Simulation summary

formula & system & theory & remark & result \\
\hline
beta-Si$_3$N$_4$ (0001) (clean surface) & C atom (in C8H19N2Si; bonded to 3 H and C; one of 6 alike) of reacted SiH2(NHtBu)2 (split into C8H19N2Si (on N and Si), H (on Si) and 2 × H (on N)), coverage 0.67 per nm² & PBEsol ΔSCF on r2SCAN+rVV10 geometries & not checked against measurements; the surface is metastable, as it has a lower form; other products may be lower & core-level C 1s binding-energy shift (relative to C bonded to 3 H and C in gaseous SiH2(NHtBu)2) -0.32 eV \\
bare α-Al2O3(0001) & C atom (bonded to H and C, and to Al of the surface) of intact adsorbed C2H2, coverage 0.73 per nm² & r2SCAN ΔSCF on r2SCAN+rVV10 geometries & not checked against measurements & C 1s core-electron binding energy shift (ΔCEBE) from the C with bonded neighbours H and C in C$_2$H$_2$ vapour -3.41 eV; initial-state part of the C 1s BE shift, referenced to C bonded to H and C in gaseous C$_2$H$_2$ -1.46 eV; screening part of the C 1s BE shift vs. the C with H and C neighbors in gaseous C$_2$H$_2$ -1.95 eV \\
pristine Co(0001) & C atom (bonded to 2 H and 2 C) of intact adsorbed EtCOOH, coverage 1.19 per nm² & PBEsol ΔSCF on r2SCAN+rVV10 geometries & not checked against measurements; the hole is probably overscreened in this small cell; a charge-transfer final state, so the main line may lie higher & core-level C 1s binding-energy shift (relative to C bonded to 2 H and 2 C in gaseous EtCOOH, after adding the adsorbate-free surface's work function) -0.35 eV \\
hydroxylated anatase TiO$_2$(001) at a terminal OH coverage of 4.7 nm⁻² & C atom (in C4H13N2OTi; bonded to 3 H and N; one of 4 alike) of the adsorbed product of the step O-Ti(NMe2)3* + OH → O-Ti(NMe2)2(OH)* + NMe2 (earlier: Ti(NMe2)4 binds at O-H and loses NMe2 as HNMe2), coverage 0.78 per nm² & r2SCAN ΔSCF on r2SCAN+rVV10 geometries & not checked against measurements; the real surface's full reconstruction is left out; the product may have lower forms & shift of the C 1s binding energy relative to C bonded to 3 H and N in gaseous Ti(NMe2)4, mean over 8 alike atoms -0.33 eV; initial-state part of the C 1s shift (relative to C bonded to 3 H and N in gaseous Ti(NMe2)4, a mean over 8 such atoms) 0.57 eV; final-state (screening) part of the C 1s shift (relative to C bonded to 3 H and N in gaseous Ti(NMe2)4, a mean over 8 such atoms) -0.90 eV \\
F/AlN(0001) at θ = 0.75 F per surface Al & C atom (bonded to 2 H, C and S) of intact adsorbed EtSH, coverage 1.00 per nm² & HSE06 ΔSCF on r2SCAN+rVV10 geometries & not checked against measurements; the slab has an unscreened polarization field; a bond of the surface opens & CLS of C 1s relative to C bonded to 2 H, C and S in ethanethiol vapour 0.37 eV \\
hydroxylated monoclinic ZrO2(-111), with 4.5 bridging OH per nm² & C atom (bonded to 2 C and F) of intact adsorbed hexafluorobutadiene, coverage 0.75 per nm² & HSE06 ΔSCF on r2SCAN+rVV10 geometries & not checked against measurements & shift in C 1s binding energy relative to the C with 2 C and F neighbours in gaseous C$_4$F$_6$ -2.37 eV \\
pristine p(2×2)-reconstructed Ge(100) with buckled dimers & C atom (in C2H6N; bonded to 3 H and N; one of 2 alike) of reacted Ta(NMe2)5 (split into C8H24N4Ta (on Ge) and C2H6N (on Ge)), coverage 0.78 per nm² & PBEsol ΔSCF on r2SCAN+rVV10 geometries & not checked against measurements; other products may be lower & C 1s XPS binding-energy shift relative to C bonded to 3 H and N in gas-phase pentakis(dimethylamino)tantalum -0.76 eV \\
Ru(0001), with a quarter layer of O in hcp hollows (2×2) & C atom (bonded to 2 H, C and Zn; C-C 1.53 Å, C-Zn 1.97 Å) of intact adsorbed ZnEt2, coverage 0.57 per nm² & RPBE ΔSCF on r2SCAN+rVV10 geometries & not checked against measurements; at best metastable, as a reacted form is lower & core-level C 1s binding-energy shift (relative to C bonded to 2 H, C and Zn in gaseous ZnEt2, after adding the adsorbate-free surface's work function) -1.31 eV \\
bare Si(100), with buckled dimers (p(2×2)) & C atom (bonded to 3 H and C; one of 4 alike) of intact adsorbed SiH3(NiPr2), coverage 0.85 per nm² & HSE06 ΔSCF on r2SCAN+rVV10 geometries & not checked against measurements; at best metastable, as a reacted form is lower & C 1s core-electron binding energy shift (ΔCEBE) relative to C bound to 3 H and C in an isolated SiH$_3$(NiPr$_2$) molecule -0.41 eV \\
bare monoclinic-phase HfO$_2$ ($\bar{1}$11) substrate & C atom (in C8H24N4Ta; bonded to 3 H and N; one of 8 alike) of the adsorbed product of the step Ta(NMe2)5 → Ta(NMe2)4* + NMe2*, coverage 0.76 per nm² & PBEsol ΔSCF on r2SCAN+rVV10 geometries & not checked against measurements; the product may have lower forms & C 1s XPS binding-energy shift relative to C bonded to 3 H and N in gas-phase pentakis(dimethylamino)tantalum 0.20 eV \\
(0001)-oriented wurtzite-phase ZnO, surface-hydroxylated to 5.6 bridging OH groups/nm² & C atom (in C8H21N2Sn; bonded to 3 C and Sn) of the adsorbed product of the step O-H* + Sn(tBu)(NMe2)3 → O-Sn(tBu)(NMe2)2* + HNMe2, coverage 0.92 per nm² & HSE06 ΔSCF on r2SCAN+rVV10 geometries & not checked against measurements; the slab has an unscreened polarization field; the product may have lower forms & core-level C 1s binding-energy shift (relative to C bonded to 3 C and Sn in gaseous Sn(tBu)(NMe2)3) -2.15 eV \\
bare β-Ga2O3(010) & C atom (in C4F5; bonded to F and 2 C, and to O of the surface) of reacted hexafluorobutadiene (split into F (on Ga) and C4F5 (on Ga and O)), coverage 0.73 per nm² & r2SCAN ΔSCF on r2SCAN+rVV10 geometries & not checked against measurements; the surface is metastable, as it has a lower form; other products may be lower & shift in C 1s binding energy relative to the C with 2 C and F neighbours in gaseous C$_4$F$_6$ 0.10 eV; initial-state part of the C 1s shift (relative to C bonded to 2 C and F in gaseous C4F6) 1.66 eV; final-state (screening) part of the C 1s shift (relative to C bonded to 2 C and F in gaseous C4F6) -1.56 eV \\